Simulation summary

Task: estimate the r2SCAN+rVV10 on rescaled PBEsol geometries result for cleavage through a sheet of Te on Co sites in the (0001) plane of Co (P63/mmc) (4.78 Te per nm² or 1 per 4 primitive cells of the plane, neutral cell, cut between atomic planes 1.98 Å apart) (remark: not checked against measurements).
Answer: change in work of separation per Te solute atom vs. the undoped crystal, without surface relaxation -1.95 eV, ideal cleavage strength (rigid separation, estimated at the opening where the PBEsol stress peaks) 26.1 GPa and relative change in peak traction with respect to the pure crystal, estimated at the PBEsol peak opening -29.1 %